At the r2SCAN level, Zn3Ca (Pnma, #62) shows a Zn 3d orbital occupancy per atom of 10 and an occupied Zn 3d band centre relative to E_F of -7.38 eV.
According to r2SCAN, Np2H2SeS (P-3m1) has a Np 6d orbital occupancy per atom of 2.0, a Np 5f orbital occupancy per atom of 4.2, a Np 5f-band center vs. VBM (occupied states) of -0.42 eV, a H 1s orbital occupancy per atom of 1.1, a H 1s-band center vs. VBM (occupied states) of -3.72 eV and a Se 4p orbital occupancy per atom of 4.4.
According to r2SCAN+U, Pd3NiCaO8 (R-3m, #166) has a Ni 3d orbital occupancy per atom of 8.2, a Ni 3d-band center vs. VBM (occupied states) of -2.28 eV, a Pd 4d orbital occupancy per atom of 7.9, a Pd 4d-band center vs. VBM (occupied states) of -3.75 eV, an O 2p orbital occupancy per atom of 4.9 and an O 2p-band center vs. VBM (occupied states) of -3.06 eV.
At the r2SCAN level, In4RhSc5 (P4/mmm, #123) shows a Sc 3d orbital occupancy per atom of 1.8, an occupied Sc 3d band centre relative to E_F of -1.79 eV, a Rh 4d orbital occupancy per atom of 8.4, an occupied Rh 4d band centre relative to E_F of -3.15 eV, an In 5s orbital occupancy per atom of 1.1 and an occupied In 5s band centre relative to E_F of -5.91 eV.